Compound, Symmetry, System, Functional, Remark, Result
aluminum nitride, -, "interstitial oxygen, charge -1, spin 1/2, about Cs symmetry, nucleus: N with 4 Al at 1.84 to 1.96 Å, 2.41 Å from the atom with the most spin", HSE, this charge is never the stable one, smallest-magnitude principal value of the ¹⁴N hyperfine tensor 18.4 MHz; ¹⁴N HFC principal value Aii (second largest in magnitude) 18.7 MHz; ¹⁴N HFC tensor principal value of greatest magnitude 35.7 MHz; core-polarization contribution to the ¹⁴N isotropic hyperfine coupling constant -5.36 MHz
ordered Hf0.5Zr0.5O2, Cmmm, "hydrogen at the oxygen position, Wyckoff site 4g with 1 Hf and 2 Zr neighbors at an average distance of 2.10 Å, under the growth conditions most favorable to the defect, Δμ_H = -0.71 eV and Δμ_O = -5.38 eV relative to the elemental phases", r²SCAN with HSE06 band edges + a polaron self-interaction correction, the host itself is unstable; the chemical potentials are unsure; not checked against measurements, defect formation energy at the valence band maximum (q = 0) 1.33 eV
a-Al2O3 (7.2 OH/nm²), -, "surface Al atom (bonded to 2 O, and to 2 F of the adsorbate; 0.5 Å below the adsorbate-free surface's top heavy atom) beside reacted F2 (split into 2 × F (on Al)), surface concentration Γ = 0.90 nm⁻²", r²SCAN ΔSCF on r²SCAN+rVV10 geometries, "its lab check passed, but had no case like this; one small patch, and a learned potential made the glass; the surface is metastable, as it has a lower form; other products may be lower", Al 2p3/2 binding energy shift relative to the substrate peak 0.90 eV; initial-state contribution to the Al 2p3/2 core-level shift relative to the substrate peak 0.07 eV; screening component of the substrate-referenced aluminum 2p3/2 binding-energy shift 0.83 eV
surface step CH3CH* + O* → CH3C* + OH* on the (110) face of molybdenum, -, -, harmonic transition-state theory on RPBE//rev-vdW-DF2, -, "log10 of the site-normalized forward rate constant in s⁻¹ at unit coverages, 200 °C 2.0; log10 of the site-normalized forward rate constant in s⁻¹ at unit coverages, 300 °C 3.9; log10 of the site-normalized forward rate constant in s⁻¹ at unit coverages, 400 °C 5.3; 300 °C reverse rate constant per site at unit coverages, log10(k/s⁻¹) 5.6"
adsorbed Ir cluster of 2 atoms on alpha-cristobalite SiO2 (101) having 4.9 Si-CH3 terminations per nm², -, most stable three-dimensional or standing geometry, r²SCAN+rVV10, -, closest Ir···Ir contact within the cluster 2.21 angstrom; shortest distance to a surface O atom 2.23 angstrom; Bader net charge on the supported cluster (positive = electron-deficient) -0.03 e; net Hirshfeld spin moment of the cluster 3.9 μ_B; cluster adhesion energy referenced to the unrelaxed gas-phase cluster in its supported shape (positive means bound) 1.15 eV
gaseous HfCl4, -, "10 Pa partial pressure, N2 buffer gas at 100 Pa", unimolecular rate theory on ωB97M(2)//PBE0-D3(BJ), the same calculation in ωB97M-V missed its lab check on main-group rates, "upper bound on the total one-step unimolecular decomposition rate constant, as log10(k/s⁻¹), at 100 °C -52.9; upper bound on the total one-step unimolecular decomposition rate constant, as log10(k/s⁻¹), at 200 °C -38.2; upper bound on the total one-step unimolecular decomposition rate constant, as log10(k/s⁻¹), at 300 °C -28.6; upper bound on the total one-step unimolecular decomposition rate constant, as log10(k/s⁻¹), at 400 °C -22.1"
tungsten, Im-3m, "Br–vacancy complex, vacancies in thermal equilibrium, HBr and H2 partial pressures of 1 bar each, neglecting compound formation", RPBE on rescaled r²SCAN geometries, not checked against measurements, log10 of the equilibrium concentration of dissolved Br in atoms per host atom at 100 °C -76.4; log10 of the equilibrium concentration of dissolved Br in atoms per host atom at 400 °C -44.2; log10 of the equilibrium concentration of dissolved Br in atoms per host atom at 800 °C -29.1
aqueous [Ga(NH3)3(H2O)3]³⁺, -, "octahedral, singlet", ωB97M-V/SMD//B3LYP-D4 with no outer waters, -, highest occupied orbital eigenvalue εH -12.640 eV; LUMO level (possibly a diffuse orbital) 0.160 eV; solvation energy ΔE_solv in implicit solvent -1901.4 kJ/mol; dipole moment relative to the centre of mass 1.83 D
silicon, -, "sulfur-aluminum pair (S_{Si}–Al_{Si}), charge 0, spin 1/2, about Cs symmetry, nucleus: Si with 4 Si at 2.35 to 2.36 Å, 3.66 Å from the atom with the most spin", PBEsol on HSE06 geometries, the isotropic part lacks core polarization, ²⁹Si isotropic hf coupling (Axx + Ayy + Azz)/3 -14.0 MHz; axial component b of the ²⁹Si hyperfine tensor (A∥ = a + 2b) -0.93 MHz
gas-phase ion-pair formation e⁻ + Si(CH2Ph)(OMe)3 → Si(CH2Ph)(OMe)2⁺ + OCH3⁻ + e⁻, -, -, ωB97M-V//ωB97X-D3(BJ), not checked against measurements, thermochemical threshold at 0 K 9.49 eV
an isolated pair of neutral Mo and Tl atoms, -, lowest electronic state found, scalar-relativistic r²SCAN, -, energy separation of the two lowest-lying electronic configurations found at an internuclear distance of 0.4 Å 0.84 eV; energy separation of the two lowest-lying electronic configurations found at an internuclear distance of 0.5 Å 0.19 eV; energy separation of the two lowest-lying electronic configurations found at an internuclear distance of 0.6 Å 0.51 eV; energy separation of the two lowest-lying electronic configurations found at an internuclear distance of 0.7 Å 0.53 eV; energy separation of the two lowest-lying electronic configurations found at an internuclear distance of 0.8 Å 0.46 eV; energy separation of the two lowest-lying electronic configurations found at an internuclear distance of 0.9 Å 0.45 eV
amorphous Si3N4 surface with 4.3 NH2 nm⁻² and 4.3 NH nm⁻², -, "Mo(CO)6 adsorbed on a full inhibitor layer of pivalic acid (bound by tBuCOOH + NH2* → C5H9O2* + NH3; 3.4 per nm²), lateral cell area: 1.16 nm²", rev-vdW-DF2//r²SCAN+rVV10, not checked against measurements; one patch of a glass that a learned potential made; the slab has a lower form, "adsorption energy for molecular (undissociated) adsorption, negative if favorable -0.31 eV"
"fluorinated wurtzite ZnO(10-10), with 11.9 F per nm²", -, "reaction Zn* + 2 F* + H2O(g) → Zn vacancy + ZnF(OH)(g) + HF(g) at a top Zn atom (originally bonded to 4 F and 1 O), 1.34 nm² cell", ωB97M-V//r²SCAN+rVV10, "r2SCAN+rVV10 missed its lab check on which materials etch; the surface is metastable, as it has a lower form", ΔE_overall per atom removed 2.97 eV
"aqueous conversion of [Sc(OH)(H2O)5]²⁺ (octahedral, singlet) to [Sc(OH)(H2O)6]²⁺ (pentagonal bipyramidal, singlet)", -, equation balanced using liquid H2O, ωB97M-V/SMD//B3LYP-D4 with 12 explicit outer waters and a learned potential's vibrations, not checked against measurements; unsure by about 10 kJ/mol, standard Gibbs energy change at 25 °C 14.0 kJ/mol
"first transition state in the aqueous cleavage of the Ge-Si bond of GeH-Si at a corner of a ten-atom cage cut from silicon and capped with H, as on a (111) face, with Si elsewhere (a cluster model of SiGe) by F⁻", -, "3 further explicit waters, etchant at 1 mol/L, direct path with no adduct; at this point: Ge-F forms, Ge-O forms and Ge-Si breaks", ωB97M-V/SMD//B3LYP-D4, -, IAO net charge q(Ge) of the central atom 0.53 e; IAO partial charge of the leaving silicon atom -0.34 e
bare Ru(0001), -, "surface Ru atom (bonded to 9 Ru, and to O of the adsorbate; 0.1 Å above the adsorbate-free surface's top heavy atom; one of 3 alike) beside the adsorbed product of the step OMe* → O* + CH3* (earlier: OMe is adsorbed alone), coverage 0.99 per nm²", RPBE ΔSCF on r²SCAN+rVV10 geometries, the product may have lower forms, "Ru 3d5/2 BE (vs. EF, one-point calibration to experiment) 279.96 eV; Ru 3d5/2 binding energy shift relative to the substrate peak -0.03 eV"
Si–O bond-breaking reaction of the SiO2 model cluster Si(OSiH3)(OH)2-OSiH3 with HF and H3PO4 in water, -, "3 extra explicit H2O, [preassociated etchant] = 1 M, associative mechanism", PBE0-D3(BJ)/SMD//B3LYP-D4, "this method missed its lab check; in ωB97M-V/SMD it lies below a neighboring minimum, so is no barrier from that side", Gibbs free energy change from the isolated reactants to the second transition state (hydrogen transfer) at 25 °C 40.4 kJ/mol
ion-pair production in the gas phase (e + TaH2Cl3 → TaH2Cl2⁺ + Cl⁻ + e), -, -, r²SCAN-D4//ωB97X-D3(BJ), not checked against measurements, thermochemical threshold at 0 K 8.41 eV
reaction H2O* + O* → 2 OH* on N-terminated ε-TaN(10-11), -, -, harmonic transition-state theory on optB88-vdW//rev-vdW-DF2, the same calculation in rev-vdW-DF2 missed its lab check on barriers, "log10 of the site-normalized forward rate constant in s⁻¹ at unit coverages, 200 °C 9.2; log10 of the site-normalized forward rate constant in s⁻¹ at unit coverages, 300 °C 9.8; log10 of the site-normalized forward rate constant in s⁻¹ at unit coverages, 400 °C 10.1; 300 °C reverse rate constant per site at unit coverages, log10(k/s⁻¹) 4.2"
wurtzite AlN with Lu on 8.33% of the cation sites, -, "(0001) film at -3% biaxial strain, one quasi-random Al44Lu4N48 cell, single domain", r²SCAN+rVV10, -, clamped-ion term e33^(0) -0.61 C/m²; internal-strain contribution to the piezoelectric constant e33 1.69 C/m²; clamped-ion elastic stiffness constant c33 500 GPa
amorphous InGaZnO4 generated with a cooling rate of 3 K/ps, -, "O atom (bonded to 1 In, 1 Ga and 1 Zn; 3.91 Å from the defect) at an O vacancy (charge +2; the missing O was bonded to 3 In; nearest metals In at 1.9 Å, In at 2.3 Å, In at 2.3 Å, Ga at 3.0 Å and Ga at 3.5 Å)", HSE06 on r²SCAN geometries, such values missed their lab check; a learned potential made the glass, ¹⁷O QCC (C_Q) -5.19 MHz
ion-pair production in the gas phase (e + POI → PO⁺ + I⁻ + e), -, -, CCSD(T)//ωB97X-D3(BJ), not checked against measurements, thermochemical threshold at 0 K 7.66 eV
gaseous SiEt(OMe)2, -, name: ethyldimethoxosilicon, ωB97M-V//ωB97X-D3(BJ), -, "Si 3p AO contribution to the excess-electron MO (optimized anion) 49 %; Si 3s AO contribution to the excess-electron MO (optimized anion) 23 %; C 2p AO contribution to the excess-electron MO (optimized anion) 11 %; O 2p AO contribution to the excess-electron MO (optimized anion) 8 %; r_rms (added-electron orbital, anion at its optimized geometry) 1.9 angstrom"
ion-pair production in the gas phase (e + O2CH → HCO⁺ + O⁻ + e), -, parent molecule: the neutral radical of the formato ligand, ωB97M-V//ωB97X-D3(BJ), not checked against measurements, thermochemical threshold at 0 K 11.00 eV